DFT results

crystal, symmetry, functional, result, observed
RbLiCl2, #63, r2SCAN+rVV10, "c-axis hole effective mass 0.62 m₀; m*h,a 41 m₀", -
Mn3CrO8, #186, r2SCAN+U, density-of-states mass of conduction electrons 6.9 m₀; NC (300 K) 4.5e+20 cm^-3; E(next same-spin CB) − E(lowest CB) 0.00 eV; spin splitting between the conduction band edges 1.49 eV; hole effective mass 5.3 m₀; hole DOS mass mdh 7.3 m₀, -
Nb5Ru6Sn, #71, DFT-r2SCAN, Nb 4d contribution to N(EF) in states per eV per Nb atom 0.92; Ru 4d contribution to N(EF) in states per eV per Ru atom 0.70; Sn 5s contribution to N(EF) in states per eV per Sn atom 0.066; Sn 5p contribution to N(EF) in states per eV per Sn atom 0.34, -
RbAsF4, #4, DFT-r2SCAN, abs(CQ) for As 177 MHz; As NQR frequency ν_NQR (highest line) 89.1 MHz, -
vacancy-ordered double perovskite Cs2TiCl6, -, r2SCAN+rVV10, E_above_hull 0.0 meV atom⁻¹; cohesive energy Ec 3.83 eV/atom; ρ 3.34 g/cm^3, density 3.28 g/cm³ (298 K)
Sr(H2SO4)(HSO4)2, #2, r2SCAN+rVV10, hole effective density of states (Nv) at 300 K 1.9e+21 cm^-3; ΔE(VB1–VB2) 0.05 eV, -
Cu5O4(PO4)2, P21/c, DFT-r2SCAN, ΔEf -1.2 eV/atom, -
DyNiSb2, P4/nmm, DFT-r2SCAN, Im ε_inter at ħω = 3 eV 11; Im ε_inter at ħω = 5 eV 8.8, -
Te, #12, r2SCAN+rVV10, electronic density of states at the Fermi level N(EF) 0.16 per eV per atom, -
Na3Y2CrO6, C2/m, r2SCAN+U, hole effective density of states (Nv) at 300 K 7.5e+20 cm^-3; spacing between the uppermost valence band and the next one of like spin 0.00 eV; absolute VBM↑–VBM↓ separation 0.99 eV, -
AuRhSe4, #12, DFT-r2SCAN, minimum Rh–Se interatomic distance 2.44 Å; minimum Au–Se interatomic distance 2.47 Å, -
SrY2Ga6, P6/mmm, DFT-r2SCAN, principal component of the electric field gradient at the strontium site 0.97 ×10²¹ V/m²; EFG asymmetry parameter η at the Sr site 0.00; abs(CQ) for Sr 7.17 MHz; Sr NQR frequency ν_NQR (highest line) 1.20 MHz; principal component of the electric field gradient at the yttrium site 1.58 ×10²¹ V/m²; EFG asymmetry parameter η at the Y site 0.00, -
C9H13CuIN9S3, #2, r2SCAN+rVV10, band gap pressure coefficient 42.4 meV/GPa; calculated band gap volume deformation potential -0.51 eV; calculated derivative of the smallest direct gap with respect to ln V -0.54 eV; bulk modulus (K) 12.1 GPa, -
La2Pd5Sb3, #36, DFT-r2SCAN, electronic density of states at the Fermi level N(EF) 0.40 per eV per atom, -
Sc6Sn2P, P-62m, DFT-r2SCAN, colour parameter L* 74; a* 1; CIELAB b* 6; CIELAB chroma C* 6, -
YCoGa6, P4/mmm, DFT-r2SCAN, real relative permittivity (n² − k²) at 633 nm 1.1; imaginary part of the dielectric function at 633 nm 27, -